First-principles data

Calculations on a surface Mo atom (bonded to 2 O and 10 Mo, and to O of the adsorbate; 1.1 Å below the adsorbate-free surface's top heavy atom) beside intact adsorbed EtCOOH on Mo(110)-(2×1) with 0.5 ML of O in threefold hollow sites (adsorption density 0.89 nm⁻²) with RPBE ΔSCF on r2SCAN+rVV10 geometries (remark: its lab check passed, but had no case like this) yield an EB(Mo 3d5/2) (EF = 0, calibrated to one experimental line) of 228.36 eV and a XPS chemical shift of Mo 3d5/2 from the substrate component of 0.46 eV.